Computed values

## CaCO3 (P6322)
HSE06 hybrid DFT results
computed least direct gap: 6.55 eV

## wolframite-type GaO4Ta
r2SCAN meta-GGA results
mean electron effective mass: 1.00 m_e

## tetragonal LiNa2Tl2 (I4/mmm)
r2SCAN meta-GGA results
net magnetic moment: 0.00 μB/atom

## clinopyroxene CaMgO6Si2
r2SCAN meta-GGA results
net magnetic moment: 0.00 μB/atom

## orthorhombic Cs2F2PbS (Pmn21)
r2SCAN meta-GGA results
volume: 27.5 Å³/atom

## PaScOs2 (Fm-3m)
PBEsol, at 300 K with vibrations results
volume at 300 K with vibrations by PBEsol: 18.33 Å³ per atom

## orthorhombic CdP2 (Pna21)
r2SCAN meta-GGA results
net magnetic moment: 0.00 μB/atom

## cubic HfTc4Zr (F-43m)
anisotropic Eliashberg theory in PBEsol results
superconducting temperature by anisotropic Eliashberg theory: 17.2 K

## orthorhombic AsHSi2 (Pnma)
r2SCAN+D4 results
density: 2.91 g/cm³
energy above competing phases: 31 meV/atom

## orthorhombic AuCsK (Pnma)
r2SCAN meta-GGA results
formation energy: -0.21 eV/atom

## monoclinic BaNa2P2Rb2 (P21/m)
r2SCAN+rVV10 with independent particles and HSE06's gap results
electronic permittivity by independent particles: 6.76
spread of the onset of absorption between polarisations: 0.09 eV
absorption coefficient at 589 nm: 25.45 per μm

## hexagonal AsCaH2Ni (P-6m2)
GGA-PBEsol results
phonon-limited resistivity at 300 K along the best direction: 18.49 μΩ cm
ratio of the highest to the lowest resistivity by direction: 1.05
phonon-limited resistivity at 77 K by Ziman's formula: 2.68 μΩ cm
rise of the phonon-limited resistivity with temperature at 300 K: 0.42 % per K
Drude lifetime of the electrons at 300 K: 13.4 fs
plasma energy in PBEsol: 4.41 eV